GGA-PBEsol predicts that CoPtSi4 (space group R-3m) has a resistivity–mean free path product in the basal plane of 15.74 10⁻¹⁶ Ω m², a bulk resistivity × MFP, c direction of 20.98 10⁻¹⁶ Ω m², a Poisson's ratio (Hill) of 0.364, an isotropic aggregate VP of 5.882 km s⁻¹, a polycrystalline shear wave velocity of 2.722 km s⁻¹ and a θD from the mean sound velocity of 377.8 K.

GGA-PBEsol gives Pb2Ge3C (space group Cm) an incompressibility of 60 GPa.

r²SCAN predicts that NbMoRh2Al4 (space group P-4m2) has a density of states within about 0.2 eV of the Fermi energy of 0.672 states/eV per atom.

TM predicts that KRhSe2 (space group R-3m) has a formation energy of -0.75 eV per atom.

r²SCAN+rVV10 gives Hf2TaSe4Te2 (space group P3m1) a formation energy of -1.13 eV per atom.

GGA-PBEsol predicts that InAlS3 (space group R3c) (remark: without LO-TO splitting) has a highest phonon wavenumber at q = 0 (without LO–TO splitting) of 366 1/cm.

GGA-PBEsol gives BaPb2O3 (space group C2/c) an incompressibility of 39 GPa.

PET-MAD-S 1.6+D3(BJ) (machine-learned potential) gives La2Y2TeSe3At4 (space group Cm) a cell volume per atom of 37.4 Å^3/atom.

GGA-PBEsol gives Sc3Bi2Se (space group Immm) (on the lattice of Sc3Sb2Se) a density of states within about 0.2 eV of the Fermi energy of 0.402 states/eV per atom.

WC predicts that ZrCu2Ni2Ga (space group Imm2) has a calculated energy gap of 0.00 eV.

GGA-PBEsol predicts that BaZnGe3 (space group I4mm) has a formation energy of -0.38 eV per atom.

HSEsol gives TaIr7 (space group Fm-3m) a calculated energy gap of 0.00 eV.

BEEF-vdW gives CaAuLi (space group Imm2) (at 6 GPa) a cell volume per atom of 20.3 Å^3/atom.

PET-OMAD-S (machine-learned potential) predicts that In2ZrTi (space group P4mm) has a lowest optical phonon frequency at Γ (imaginary shown as negative) of 23.07 1/cm.

GGA-PBEsol gives Ca3STe2 (space group I4/mmm) (remark: doubtful) a CBM effective mass of 0.35 mₑ.

BEEF-vdW gives Pt5S3Se5Te2 (space group P3m1) a cell volume per atom of 23.4 Å^3/atom.

SevenNet-0 (machine-learned potential) predicts that LaAu2ZnGa2 (space group P-3m1) (remark: without LO-TO splitting) has a highest phonon wavenumber at q = 0 (without LO–TO splitting) of 169 1/cm.

HSE gives LaAlSe2 (space group P21) a cell volume per atom of 24.8 Å^3/atom.

PET-OMat-S (machine-learned potential) predicts that TaRh2Cu (space group P4/mmm) has a lowest optical phonon frequency at Γ (imaginary shown as negative) of 110.2 1/cm.

GGA-PBEsol gives SnSi5 (space group I-4m2) a cell volume per atom of 22.1 Å^3/atom.

r²SCAN gives Ag2AuIn (space group P4/mmm) (remark: doubtful: the cell and its end members may not have kept one structure) an enthalpy of mixing ΔH_mix from the Pm-3m end members Ag3In and Au3In of -49.11 meV per atom.

HSE predicts that CoAg5 (space group P4/mmm) has a lowest optical phonon frequency at Γ (imaginary shown as negative) of 28.31 1/cm.

SCAN predicts that LaAs2O4I (space group P4/mmm) has a formation energy of -1.77 eV per atom.

Stillinger-Weber (force field) gives HgZnTe2 (space group I-42d) (at 3 GPa) a lowest optical phonon frequency at Γ (imaginary shown as negative) of 59.59 1/cm.